{"formula": "BaSrLuAsO6", "sg": "F-43m", "xc": "MACE-MPA-0 (machine-learned potential)", "compression modulus [GPa]": 142}
{"formula": "Sr2PdCuN", "sg": "P4/mmm", "xc": "GGA-PBEsol", "compression modulus [GPa]": 69}